{"compound": "Mo4Cr2Ge3C3", "space_group": "C2/c, monoclinic", "method": "r2SCAN", "formation energy per atom [eV atom⁻¹]": -0.05}